DFT results

| Compound | Symmetry | Theory | Formation energy [eV/atom] |
|---|---|---|---|
| ScGaAl2N4 | P-42m | PBEsol | -1.26 |
| AgSn4 | Ccce | r2SCAN+SOC | 0.15 |